Computed values

Task: estimate the PBEsol result for Al7NiTi4 (Immm).
Answer: density of states within about 0.4 eV of the Fermi level 0.562 states/eV per atom, shear modulus (Hill average) 82.64 GPa, Young's modulus (Hill average) 202.7 GPa, Poisson's ratio (Hill average) 0.226, longitudinal speed of sound in a polycrystal 7.596 km/s and transverse speed of sound in a polycrystal 4.519 km/s

Task: estimate the PBEsol result for Ag2RhMg6 (P-3m1) (remark: without LO-TO splitting).
Answer: highest zone-center phonon 296 cm-1

Q: What does HSE06 give for Pb_V in paramontroseite vanadium(IV) oxide (12.5% Pb-doped)?
A: The net spin moment of the cell is 5 μB and the largest spin moment on one atom is 0.904 μB.

Q: What does rVV10 give for the (11-20) surface of SnIn (P-6m2) (9.7 Å thick film) (remark: doubtful)?
A: The density of states within about 0.2 eV of the Fermi level is 0.613 states/eV per atom.

Task: estimate the TASK result for the (001) surface of Al4GaN5 (Immm) (14.4 Å thick film).
Answer: computed band gap 2.21 eV

Task: estimate the r2SCAN result for Li_Mg in MgAs2 (I4122) (substituted fraction x = 1/16).
Answer: computed widest gap near the Fermi level 1.151 eV and computed gap between filled and empty levels 0.000 eV

Q: What does rev-vdW-DF2 give for ScBi7O4S8 (I4mm)?
A: The volume is 21.6 Å³/atom.

Task: estimate the LDA result for Sn_Zn⁰ in SnGa2ZnN4 (I-4) (40 atoms per supercell, pure elements as reference) (remark: doubtful: it includes the strain energy of another functional's geometry).
Answer: formation energy 3.02 eV

Q: What does PBEsol give for Cu2Sc3 (P4/mmm)?
A: The formation energy is -0.20 eV/atom.

Q: What does PBEsol give for a neutral Ir-on-In antisite in ZrIr2In (P4/mmm) (32-atom cell)?
A: The density of states within about 0.4 eV of the Fermi level is 0.359 states/eV per atom.

Q: What does r2SCAN+SOC give for the (11-20) surface of Hf2CSe MAX phase (8.5 Å thick film)?
A: The density of states within about 0.2 eV of the Fermi level is 0.517 states/eV per atom.

Q: What does SCAN+rVV10 give for V_Al⁰ (next to 5 Al, 4 Co and 1 Sc) in Al8Co4Sc (I4/mmm) (cell size N_atoms = 26)?
A: The density of states within about 0.4 eV of the Fermi level is 0.648 states/eV per atom.

Q: What does SCAN+rVV10 give for Cl substituting for O (site 4 of 4) in Na4CoO4 (P-1) (1 in 16) (remark: not the ground state)?
A: The computed widest gap near the Fermi level is 1.061 eV and the computed gap between filled and empty levels is 1.061 eV.

Task: estimate the HSE06 result for Cu substituting for Zn (site 3 of 3) in Ba2PdZn4Ge3 (C222) (1 in 12) (remark: doubtful: it includes the strain energy of another functional's geometry).
Answer: substitution energy 0.34 eV

Q: What does HISS+SOC give for a (100) film of GaZn2AgS4 (thickness ≈ 11 Å, indexed as {110} in the underlying tetragonal cell)?
A: The computed band gap is 3.04 eV.

Q: What does r2SCAN-L give for a neutral W-on-Nb antisite (site 2 of 2) in TiNb2WAl12 (Cmm2) (48-atom cell, from the pure elements) (remark: doubtful: it includes the strain energy of another functional's geometry)?
A: The formation energy is 1.12 eV.

Q: What does mBEEF give for the (110) surface of L21 Ru2TiSi (18.9 Å thick film) (remark: doubtful: it includes the strain energy of another functional's geometry)?
A: The surface energy is 2.69 J/m2.

Q: What does TPSS give for Li6CuB4O10 (P1)?
A: The largest spin moment on one atom is 0.617 μB.

Task: estimate the HISS result for the (10-10) surface of AlCo4W (P-3m1) (4.0 Å thick film).
Answer: magnetic moment 1.38 μB/atom

Q: What does HSE06 give for N_O in RuCs4O4 (I4/m) (substituted fraction x = 1/16) (remark: not the ground state)?
A: The computed widest gap near the Fermi level is 1.950 eV, the computed gap between filled and empty levels is 1.950 eV, the net spin moment of the cell is 7 μB and the largest spin moment on one atom is 1.184 μB.

Q: What does r2SCAN give for Bi_Si in B20 nickel monosilicide (P213) (substituted fraction x = 1/16)?
A: The lattice constant a is 4.599 Å, the mean distance from the doped site to its 7 nearest neighbours is 2.812 Å and the change in volume per atom is 7.509 %.

Task: estimate the PBEsol result for SnRh6Cr (P4/mmm).
Answer: density of states within about 0.4 eV of the Fermi level 0.864 states/eV per atom, spin polarisation near the Fermi level 12.47 % and largest spin moment on one atom 0.954 μB

Q: What does PBEsol+DMFT give for V_Ti⁰ in TaTiO4 (P21/c) (cell size N_atoms = 36) (remark: doubtful: differences from other cells or methods may come from unequal k-meshes, smearings or other settings)?
A: The largest lasting moment of a d shell in the paramagnet is 0.892 μB and the largest instantaneous moment of a d shell is 1.379 μB.

Task: estimate the r2SCAN result for Ga6Co4TiSc (Amm2).
Answer: computed band gap 0.00 eV

Task: estimate the r2SCAN result for Cd_Si (site 2 of 4) in silicon(IV) oxide (SiO2) (P1) (substituted fraction x = 1/8).
Answer: net spin moment of the cell 2 μB and largest spin moment on one atom 0.632 μB

Q: What does rMS-RPBEl give for Ga2In4SbP5 (C2/m) (remark: doubtful: it includes the strain energy of another functional's geometry)?
A: The formation energy is 0.08 eV/atom.

Task: estimate the r2SCAN result for the (101) surface of Rh2KAs2 (I4/mmm) (11.4 Å thick film).
Answer: density of states within about 0.2 eV of the Fermi level 0.436 states/eV per atom

Q: What does PBEsol give for Fe8MoHf3 (Cm)?
A: The density of states within about 0.4 eV of the Fermi level is 1.178 states/eV per atom, the spin polarisation near the Fermi level is -8.58 % and the largest spin moment on one atom is 1.646 μB.

Q: What does PBEsol+D3(BJ) give for the (100) surface of MgK2H4 (I4/mmm) (10.0 Å thick film) (remark: doubtful: it includes the strain energy of another functional's geometry)?
A: The surface energy is 0.57 J/m2.

Task: estimate the HISS result for the (100) surface of InPd2Ti2 (P4/mbm) (11.0 Å thick film) (remark: doubtful: it includes the strain energy of another functional's geometry).
Answer: surface energy 1.91 J/m2

Q: What does vdW-DF2 give for Na substituting for Lu in M'-LuTaO4 (P2/c) (1 in 4) (remark: doubtful: it includes the strain energy of another functional's geometry)?
A: The substitution energy is 8.45 eV.

Task: estimate the OFR2 result for Al2Co4NbTi (P-4m2).
Answer: density of states within about 0.4 eV of the Fermi level 0.826 states/eV per atom